Calculated properties

PBEsol ΔSCF on r2SCAN+rVV10 geometries predicts that a C atom (in C5H7O2; bonded to 3 H and C; one of 2 alike) of reacted acetylacetone (enol) (split into C5H7O2 (on Zr) and H (on O)) on hydroxylated monoclinic ZrO2(-111), with 4.5 bridging OH per nm² (coverage 0.75 per nm²) (remark: not checked against measurements; other products may be lower) has a ΔBE(C 1s) vs. C bonded to 3 H and C in Hacac(g) (heavy neighbor at 1.49 Å) of -1.41 eV. r2SCAN+rVV10 predicts that an N atom (in C10H30N5Ta; bonded to 2 C and Ta, and to Ga of the surface; one of 2 alike) of reacted Ta(NMe2)5 (split into C8H24N4Ta (on Ga and O) and C2H6N (on Ga)) on clean surface of InGaZnO4 in the amorphous phase (adsorbed at a surface density of 0.86 × 10¹⁴ per cm²) (remark: one small patch, and a learned potential made the glass; other products may be lower) has a shortest N–C bond of 1.48 Å, a d_max(N–C) of 1.49 Å, a length of the N–Ta bond of 2.43 Å, a nitrogen–gallium bond distance to the surface of 1.93 Å and a vertical offset Δz from the highest non-H atom of the pre-adsorption surface of -0.1 Å.